r2SCAN meta-GGA predicts that an O atom (bonded to 3 In and 1 Ga; 2.80 Å from the defect) at an O vacancy (charge 0; the missing O was bonded to 3 In and 1 Ga; nearest metals In at 1.5 Å, In at 2.4 Å, Ga at 2.5 Å, In at 2.6 Å and In at 2.8 Å) in amorphous In-Ga mixed oxide with a molar In-to-Ga ratio of 3:1 (remark: not checked against measurements; a learned potential made the glass; it may ionize in a larger cell; includes a lasting rearrangement of the glass; with the core hole its sign may differ) has an O 1s binding energy shift in the initial-state approximation, relative to the O mean in the pristine film of 0.65 eV and an initial-state O 1s core-level shift (CLS) from the same atom's binding energy in the pristine structure of 0.19 eV.

r2SCAN meta-GGA gives an O atom (bonded to 1 In and 3 Zn; 3.72 Å from the defect) at interstitial H (charge -1; as a hydroxyl; nearest metals Zn at 2.3 Å, Zn at 2.4 Å, Zn at 2.5 Å, Zn at 2.5 Å and Zn at 2.5 Å) in amorphous In-Zn oxide (In:Zn = 1:3) (remark: not checked against measurements; a learned potential made the glass; it may ionize in a larger cell; metals trap two of the electrons, and in HSE06 such forms are almost never as stable as charge +1; without the cell's charged background, about 0.2 eV higher per unit of positive charge; with the core hole its sign may differ) an O 1s binding energy shift in the initial-state approximation, relative to the O mean in the pristine film of 0.14 eV and an initial-state O 1s core-level shift (CLS) from the same atom's binding energy in the pristine structure of 0.27 eV.

r2SCAN meta-GGA gives an O atom (neighbours Ga at 1.94 Å (which has 3 O), Zn at 1.95 Å (4 O), In at 2.04 Å (5 O); 2.61 Å from the defect) at an O vacancy with one H 2.1 Å away (charge -1; as H on metal; the missing O was bonded to 2 Ga and 1 Zn; the metals nearest to the vacant site are Ga at 1.4 Å, Ga at 1.4 Å, Zn at 1.9 Å, Ga at 3.8 Å and In at 3.8 Å) in low-density amorphous structure of InGaZnO4 at 5.24 grams per cubic centimetre (remark: not checked against measurements; a learned potential made the glass; metals trap two of the electrons, and in HSE06 such forms are almost never as stable as charge +1; without the cell's charged background, about 0.2 eV higher per unit of positive charge; with the core hole its sign may differ) an O 1s binding energy shift in the initial-state approximation, relative to the O mean in the pristine film of -0.27 eV and an initial-state O 1s core-level shift (CLS) from the same atom's binding energy in the pristine structure of -0.27 eV.

r2SCAN meta-GGA gives an O atom (bonded to 1 In, 1 Ga and 1 Zn; 2.83 Å from the defect) at an O vacancy holding two H (charge 0; as two H on metals; the missing O was bonded to 3 Ga and 1 Zn; nearest metals Ga at 1.7 Å, Ga at 2.0 Å, Ga at 2.4 Å, Zn at 2.7 Å and Ga at 3.5 Å) in non-crystalline In–Ga–Zn oxide with [In]:[Ga]:[Zn] = 1:4:1 (remark: not checked against measurements; a learned potential made the glass; with the core hole its sign may differ) an O 1s binding energy shift in the initial-state approximation, relative to the O mean in the pristine film of 0.05 eV and an initial-state O 1s core-level shift (CLS) from the same atom's binding energy in the pristine structure of -0.01 eV.

r2SCAN meta-GGA gives an O atom (bonded to 1 In, 1 Ga and 1 Zn; 3.78 Å from the defect) at an O vacancy (charge 0; the missing O was bonded to 1 In, 1 Ga and 1 Zn; nearest metals Zn at 2.1 Å, In at 2.3 Å, Ga at 2.5 Å, Ga at 2.6 Å and Zn at 3.2 Å) in non-crystalline In–Ga–Zn oxide with [In]:[Ga]:[Zn] = 3:2:1 (remark: not checked against measurements; a learned potential made the glass; with the core hole its sign may differ) an O 1s binding energy shift in the initial-state approximation, relative to the O mean in the pristine film of 0.42 eV and an initial-state O 1s core-level shift (CLS) from the same atom's binding energy in the pristine structure of 0.24 eV.

r2SCAN meta-GGA gives an O atom (bonded to 2 In and 2 Zn; 3.08 Å from the defect) at an O vacancy holding one H (charge +1; as H on metal; the missing O was bonded to 2 In and 2 Zn; nearest metals In at 1.8 Å, In at 2.1 Å, Zn at 2.4 Å, Zn at 2.7 Å and Zn at 2.9 Å) in amorphous In-Ga-Zn oxide (In:Ga:Zn = 5:1:6) (remark: not checked against measurements; a learned potential made the glass; includes a lasting rearrangement of the glass; without the cell's charged background, about 0.2 eV higher per unit of positive charge; with the core hole its sign may differ) an O 1s binding energy shift in the initial-state approximation, relative to the O mean in the pristine film of 0.07 eV and an initial-state O 1s core-level shift (CLS) from the same atom's binding energy in the pristine structure of 0.04 eV.

r2SCAN meta-GGA predicts that an O atom (bonded to 3 In; 2.69 Å from the defect) at an O vacancy holding one H (charge -1; as H on metal; the missing O was bonded to 2 In and 2 Ga; nearest metals In at 1.9 Å, Ga at 2.1 Å, In at 2.2 Å, Ga at 2.3 Å and Ga at 3.4 Å) in amorphous In-Ga mixed oxide with a molar In-to-Ga ratio of 2:1 (remark: not checked against measurements; a learned potential made the glass; it may ionize in a larger cell; metals trap two of the electrons, and in HSE06 such forms are almost never as stable as charge +1; includes a lasting rearrangement of the glass; without the cell's charged background, about 0.2 eV higher per unit of positive charge; with the core hole its sign may differ) has an O 1s binding energy shift in the initial-state approximation, relative to the O mean in the pristine film of -0.48 eV and an initial-state O 1s core-level shift (CLS) from the same atom's binding energy in the pristine structure of 0.18 eV.

r2SCAN meta-GGA predicts that an O atom (neighbours In at 2.15 Å (which has 6 O), In at 2.16 Å (5 O), In at 2.18 Å (6 O), In at 2.31 Å (5 O); 2.44 Å from the defect) at an O vacancy holding one H (charge +1; as H on metal; the missing O was bonded to 4 In; nearest metals In at 2.1 Å, In at 2.2 Å, In at 2.2 Å, In at 2.4 Å and In at 3.8 Å) in amorphous In-Zn oxide (In:Zn = 5:1) (remark: not checked against measurements; a learned potential made the glass; includes a lasting rearrangement of the glass; without the cell's charged background, about 0.2 eV higher per unit of positive charge; with the core hole its sign may differ) has an O 1s binding energy shift in the initial-state approximation, relative to the O mean in the pristine film of 0.45 eV and an initial-state O 1s core-level shift (CLS) from the same atom's binding energy in the pristine structure of 0.24 eV.

r2SCAN meta-GGA gives an O atom (bonded to 1 Ga and 2 Zn; 3.02 Å from the defect) at an O vacancy (charge +2; the missing O was bonded to 1 Ga and 3 Zn; nearest metals Zn at 1.8 Å, Zn at 2.1 Å, Zn at 2.3 Å, Ga at 2.5 Å and Zn at 3.2 Å) in amorphous Ga-Zn mixed oxide with a molar Ga-to-Zn ratio of 1:5 (remark: not checked against measurements; a learned potential made the glass; without the cell's charged background, about 0.2 eV higher per unit of positive charge; with the core hole its sign may differ) an O 1s binding energy shift in the initial-state approximation, relative to the O mean in the pristine film of -0.31 eV and an initial-state O 1s core-level shift (CLS) from the same atom's binding energy in the pristine structure of -0.08 eV.

r2SCAN meta-GGA predicts that an O atom (bonded to 1 In, 1 Ga and 2 Zn; 3.69 Å from the defect) at an O vacancy holding one H (charge -1; as H on metal; the missing O was bonded to 1 In, 2 Ga and 1 Zn; nearest metals Zn at 1.6 Å, Ga at 2.0 Å, Ga at 2.1 Å, In at 2.5 Å and Ga at 2.9 Å) in amorphous In-Ga-Zn oxide (In:Ga:Zn = 2:3:1) (remark: not checked against measurements; a learned potential made the glass; it may ionize in a larger cell; metals trap two of the electrons, and in HSE06 such forms are almost never as stable as charge +1; without the cell's charged background, about 0.2 eV higher per unit of positive charge; with the core hole its sign may differ) has an O 1s binding energy shift in the initial-state approximation, relative to the O mean in the pristine film of -0.02 eV and an initial-state O 1s core-level shift (CLS) from the same atom's binding energy in the pristine structure of -0.07 eV.

r2SCAN meta-GGA predicts that an O atom (bonded to 2 In and 2 Zn; 2.94 Å from the defect) at an O vacancy with one H 2.2 Å away (charge -1; as H on metal; the missing O was bonded to 1 Ga and 2 Zn; the metals nearest to the vacant site are In at 1.6 Å, In at 1.8 Å, Ga at 2.5 Å, Zn at 2.6 Å and Zn at 3.2 Å) in non-crystalline In–Ga–Zn oxide with [In]:[Ga]:[Zn] = 2:1:3 (remark: not checked against measurements; a learned potential made the glass; the structure isn't a minimum in HSE06; metals trap two of the electrons, and in HSE06 such forms are almost never as stable as charge +1; includes a lasting rearrangement of the glass; without the cell's charged background, about 0.2 eV higher per unit of positive charge; with the core hole its sign may differ) has an O 1s binding energy shift in the initial-state approximation, relative to the O mean in the pristine film of 0.14 eV and an initial-state O 1s core-level shift (CLS) from the same atom's binding energy in the pristine structure of 0.12 eV.

r2SCAN meta-GGA predicts that an O atom (bonded to 1 Ga and 3 Zn; 2.91 Å from the defect) at an O vacancy holding two H (charge 0; as two H on metals; the missing O was bonded to 1 Ga and 3 Zn; nearest metals Zn at 1.7 Å, Zn at 2.0 Å, Ga at 2.3 Å, Zn at 2.9 Å and Ga at 3.2 Å) in non-crystalline In–Ga–Zn oxide with [In]:[Ga]:[Zn] = 1:3:2 (remark: not checked against measurements; a learned potential made the glass; with the core hole its sign may differ) has an O 1s binding energy shift in the initial-state approximation, relative to the O mean in the pristine film of 0.62 eV and an initial-state O 1s core-level shift (CLS) from the same atom's binding energy in the pristine structure of 0.26 eV.

r2SCAN meta-GGA predicts that an O atom (bonded to 1 In, 1 Ga and 1 Zn; 3.90 Å from the defect) at an O vacancy (charge +2; the missing O was bonded to 1 In and 2 Zn; nearest metals Zn at 2.0 Å, Zn at 2.4 Å, In at 2.7 Å, Ga at 3.1 Å and Ga at 3.5 Å) in amorphous In-Ga-Zn oxide (In:Ga:Zn = 1:1:2) (remark: not checked against measurements; a learned potential made the glass; without the cell's charged background, about 0.2 eV higher per unit of positive charge; with the core hole its sign may differ) has an O 1s binding energy shift in the initial-state approximation, relative to the O mean in the pristine film of 0.07 eV and an initial-state O 1s core-level shift (CLS) from the same atom's binding energy in the pristine structure of -0.03 eV.

r2SCAN meta-GGA gives an O atom (bonded to 2 In and 2 Zn; 2.93 Å from the defect) at interstitial H (charge +1; as a hydroxyl; nearest metals Zn at 2.3 Å, Zn at 2.3 Å, Zn at 2.6 Å, In at 2.6 Å and In at 2.8 Å) in amorphous In-Zn oxide (In:Zn = 1:1) (remark: not checked against measurements; a learned potential made the glass; without the cell's charged background, about 0.2 eV higher per unit of positive charge; with the core hole its sign may differ) an O 1s binding energy shift in the initial-state approximation, relative to the O mean in the pristine film of 0.16 eV and an initial-state O 1s core-level shift (CLS) from the same atom's binding energy in the pristine structure of -0.15 eV.

r2SCAN meta-GGA gives an O atom (bonded to 1 In, 1 Ga and 2 Zn; 3.36 Å from the defect) at an O vacancy holding one H (charge +1; as H on metal; the missing O was bonded to 2 In and 2 Zn; nearest metals Zn at 1.9 Å, Zn at 2.0 Å, In at 2.2 Å, In at 2.4 Å and Ga at 3.3 Å) in amorphous In-Ga-Zn oxide (In:Ga:Zn = 5:1:3) (remark: not checked against measurements; a learned potential made the glass; without the cell's charged background, about 0.2 eV higher per unit of positive charge; with the core hole its sign may differ) an O 1s binding energy shift in the initial-state approximation, relative to the O mean in the pristine film of 0.66 eV and an initial-state O 1s core-level shift (CLS) from the same atom's binding energy in the pristine structure of -0.17 eV.

r2SCAN meta-GGA gives an O atom (bonded to 1 In, 1 Ga and 1 Zn; 3.09 Å from the defect) at an O vacancy (charge +2; the missing O was bonded to 2 In and 1 Ga; nearest metals Ga at 2.4 Å, In at 2.4 Å, In at 2.4 Å, Zn at 3.0 Å and In at 3.6 Å) in amorphous In-Ga-Zn oxide (In:Ga:Zn = 1:2:1) (remark: not checked against measurements; a learned potential made the glass; without the cell's charged background, about 0.2 eV higher per unit of positive charge; with the core hole its sign may differ) an O 1s binding energy shift in the initial-state approximation, relative to the O mean in the pristine film of -0.02 eV and an initial-state O 1s core-level shift (CLS) from the same atom's binding energy in the pristine structure of 0.32 eV.

r2SCAN meta-GGA gives an O atom (bonded to 3 In and 1 Zn; 3.35 Å from the defect) at an O vacancy (charge +2; the missing O was bonded to 4 In; nearest metals In at 2.0 Å, In at 2.2 Å, In at 2.3 Å, In at 2.3 Å and Ga at 3.4 Å) in non-crystalline In–Ga–Zn oxide with [In]:[Ga]:[Zn] = 10:1:1 (remark: not checked against measurements; a learned potential made the glass; without the cell's charged background, about 0.2 eV higher per unit of positive charge; with the core hole its sign may differ) an O 1s binding energy shift in the initial-state approximation, relative to the O mean in the pristine film of 0.20 eV and an initial-state O 1s core-level shift (CLS) from the same atom's binding energy in the pristine structure of 0.10 eV.

r2SCAN meta-GGA gives an O atom (bonded to 1 In, 1 Ga and 2 Zn; 3.11 Å from the defect) at an O vacancy (charge 0; the missing O was bonded to 3 In and 1 Zn; nearest metals In at 2.0 Å, Zn at 2.4 Å, In at 2.5 Å, In at 2.5 Å and In at 3.0 Å) in non-crystalline In–Ga–Zn oxide with [In]:[Ga]:[Zn] = 1:3:6 (remark: not checked against measurements; a learned potential made the glass; it may ionize in a larger cell; with the core hole its sign may differ) an O 1s binding energy shift in the initial-state approximation, relative to the O mean in the pristine film of 0.44 eV and an initial-state O 1s core-level shift (CLS) from the same atom's binding energy in the pristine structure of 0.29 eV.

r2SCAN meta-GGA predicts that an O atom (bonded to 4 Zn; 3.09 Å from the defect) at an O vacancy (charge +2; the missing O was bonded to 1 Ga and 2 Zn; nearest metals Zn at 1.9 Å, Ga at 2.2 Å, Zn at 2.6 Å, Ga at 3.2 Å and Ga at 3.9 Å) in amorphous Ga-Zn mixed oxide with a molar Ga-to-Zn ratio of 1:2 (remark: not checked against measurements; a learned potential made the glass; includes a lasting rearrangement of the glass; without the cell's charged background, about 0.2 eV higher per unit of positive charge; with the core hole its sign may differ) has an O 1s binding energy shift in the initial-state approximation, relative to the O mean in the pristine film of -0.76 eV and an initial-state O 1s core-level shift (CLS) from the same atom's binding energy in the pristine structure of 0.15 eV.

r2SCAN meta-GGA gives an O atom (bonded to 3 Ga; 3.40 Å from the defect) at an O vacancy holding one H (charge +1; as H on metal; the missing O was bonded to 1 In and 2 Ga; nearest metals Ga at 1.8 Å, In at 2.3 Å, Ga at 3.0 Å, Ga at 3.6 Å and Ga at 3.7 Å) in amorphous In-Ga mixed oxide with a molar In-to-Ga ratio of 1:5 (remark: not checked against measurements; a learned potential made the glass; includes a lasting rearrangement of the glass; without the cell's charged background, about 0.2 eV higher per unit of positive charge; with the core hole its sign may differ) an O 1s binding energy shift in the initial-state approximation, relative to the O mean in the pristine film of -0.16 eV and an initial-state O 1s core-level shift (CLS) from the same atom's binding energy in the pristine structure of -0.08 eV.

r2SCAN meta-GGA gives an O atom (bonded to 4 Zn; 2.71 Å from the defect) at an O vacancy holding one H (charge -1; as H on metal; the missing O was bonded to 2 Ga and 2 Zn; nearest metals Zn at 1.3 Å, Ga at 1.9 Å, Ga at 2.4 Å, Zn at 2.5 Å and Zn at 2.9 Å) in non-crystalline In–Ga–Zn oxide with [In]:[Ga]:[Zn] = 1:1:4 (remark: not checked against measurements; a learned potential made the glass; metals trap two of the electrons, and in HSE06 such forms are almost never as stable as charge +1; without the cell's charged background, about 0.2 eV higher per unit of positive charge; with the core hole its sign may differ) an O 1s binding energy shift in the initial-state approximation, relative to the O mean in the pristine film of 0.06 eV and an initial-state O 1s core-level shift (CLS) from the same atom's binding energy in the pristine structure of 0.06 eV.

r2SCAN meta-GGA gives an O atom (bonded to 1 In, 1 Ga and 1 Zn; to 1 In, 1 Ga and 2 Zn without the defect; 3.14 Å from the defect) at interstitial H (charge +1; as a hydroxyl; nearest metals Zn at 2.4 Å, Zn at 2.5 Å, Zn at 2.7 Å, Zn at 2.8 Å and Ga at 3.1 Å) in non-crystalline In–Ga–Zn oxide with [In]:[Ga]:[Zn] = 3:1:2 (remark: not checked against measurements; a learned potential made the glass; without the cell's charged background, about 0.2 eV higher per unit of positive charge; with the core hole its sign may differ) an O 1s binding energy shift in the initial-state approximation, relative to the O mean in the pristine film of -0.03 eV and an initial-state O 1s core-level shift (CLS) from the same atom's binding energy in the pristine structure of -0.61 eV.

r2SCAN meta-GGA gives an O atom (neighbours Zn at 1.97 Å (which has 4 O), In at 2.08 Å (4 O), In at 2.16 Å (5 O), In at 2.55 Å (6 O); 3.02 Å from the defect) at interstitial H (charge -1; as H on metal; nearest metals Zn at 1.7 Å, In at 2.0 Å, Zn at 2.7 Å, In at 2.8 Å and Zn at 2.9 Å) in amorphous In-Zn mixed oxide with a molar In-to-Zn ratio of 1:2 (remark: not checked against measurements; a learned potential made the glass; usually not the lowest form at this charge; includes a lasting rearrangement of the glass; without the cell's charged background, about 0.2 eV higher per unit of positive charge; with the core hole its sign may differ) an O 1s binding energy shift in the initial-state approximation, relative to the O mean in the pristine film of 0.53 eV and an initial-state O 1s core-level shift (CLS) from the same atom's binding energy in the pristine structure of 0.62 eV.

r2SCAN meta-GGA gives an O atom (neighbours Zn at 1.96 Å (which has 4 O), In at 2.09 Å (5 O), In at 2.11 Å (7 O); 2.72 Å from the defect) at interstitial H (charge -1; as H on metal; nearest metals In at 1.8 Å, In at 1.9 Å, Zn at 2.7 Å, Zn at 3.0 Å and In at 3.2 Å) in non-crystalline In–Ga–Zn oxide with [In]:[Ga]:[Zn] = 2:1:1 (remark: not checked against measurements; a learned potential made the glass; usually not the lowest form at this charge; without the cell's charged background, about 0.2 eV higher per unit of positive charge; with the core hole its sign may differ) an O 1s binding energy shift in the initial-state approximation, relative to the O mean in the pristine film of -0.80 eV and an initial-state O 1s core-level shift (CLS) from the same atom's binding energy in the pristine structure of -0.42 eV.